Calculated properties

crystal & system & theory & remark & result \\
\hline
Ru(0001) (clean surface) & bis(ethylcyclopentadienyl)manganese adsorbed, surface cell area 1.01 nm² & r2SCAN+rVV10 & crowded by its periodic images; the adsorbed molecule has a nearly broken bond & adsorption-induced change in cell dipole moment, positive with the positive end outward 0.99 e Å; ΔWF upon adsorption -1.80 eV; ZPE correction to the adsorption energy -0.13 eV; harmonic ΔS of adsorption at 250 °C and 1 bar -264 J/(mol K) \\
low-cristobalite SiO$_2$(101) carrying 4.9 surface-bound Cl per nm² & RuO4 adsorbed, surface cell area 1.63 nm² & r2SCAN+rVV10 & - & adsorption-induced change in cell dipole moment, positive with the positive end outward -0.03 e Å; ZPE correction to the adsorption energy 0.02 eV; harmonic ΔS of adsorption at 250 °C and 1 bar -136 J/(mol K) \\
clean TiN(100) surface & dimethylbis(methylcyclopentadienyl)hafnium adsorbed, surface cell area 1.78 nm² & r2SCAN+rVV10 & - & adsorption-induced change in cell dipole moment, positive with the positive end outward 0.53 e Å; ΔWF upon adsorption -0.55 eV; ZPE correction to the adsorption energy 0.02 eV; harmonic ΔS of adsorption at 250 °C and 1 bar -196 J/(mol K) \\
disordered RuO2 layer on Ru(0001), with 3.8 OH per nm² (a model of ruthenium's native oxide) & dimethylbis(methylcyclopentadienyl)hafnium adsorbed, 1.57 nm² cell & r2SCAN+rVV10 & one patch of a glass that a learned potential made & adsorption-induced change in cell dipole moment, positive with the positive end outward 1.17 e Å; ΔWF upon adsorption -1.34 eV; ZPE correction to the adsorption energy 0.09 eV; harmonic ΔS of adsorption at 250 °C and 1 bar -225 J/(mol K) \\
amorphous Si3N4 with 4.3 F and 4.3 NH per nm² & tricarbonyl(2,3-dimethylbutadiene)ruthenium adsorbed, 1.16 nm² cell & r2SCAN+rVV10 & one patch of a glass that a learned potential made; the slab has a lower form & adsorption-induced change in cell dipole moment, positive with the positive end outward -0.07 e Å; ZPE correction to the adsorption energy 0.02 eV; harmonic ΔS of adsorption at 250 °C and 1 bar -191 J/(mol K) \\
chlorinated monoclinic HfO$_2$($\bar{1}$11) slab with a terminal Cl density of 2.3 nm⁻² and a bridging Cl density of 6.9 nm⁻² & MoO2Cl2 adsorbed, surface cell area 1.31 nm² & r2SCAN+rVV10 & includes the strain of a crowded layer & adsorption-induced change in cell dipole moment, positive with the positive end outward -0.06 e Å; ZPE correction to the adsorption energy 0.02 eV; harmonic ΔS of adsorption at 250 °C and 1 bar -164 J/(mol K) \\
Cl-terminated Si(100)-(2×1), one Cl per surface dimer atom & tetrakis(ethylmethylamido)hafnium adsorbed, surface cell area 1.18 nm² & r2SCAN+rVV10 & an electron probably moves on adsorption; crowded by its periodic images & adsorption-induced change in cell dipole moment, positive with the positive end outward 0.10 e Å; ZPE correction to the adsorption energy 0.02 eV; harmonic ΔS of adsorption at 250 °C and 1 bar -219 J/(mol K) \\
model native oxide of W: a-WO$_3$, 4.1 OH nm⁻² & H2 adsorbed on a full inhibitor layer of ethanol (bound by EtOH + OH* → C2H5O* + H2O; 3.4 per nm²), surface cell area 1.46 nm² & r2SCAN+rVV10 & one patch of a glass that a learned potential made & adsorption-induced change in cell dipole moment, positive with the positive end outward -0.01 e Å; ZPE correction to the adsorption energy 0.05 eV; harmonic ΔS of adsorption at 250 °C and 1 bar -71 J/(mol K) \\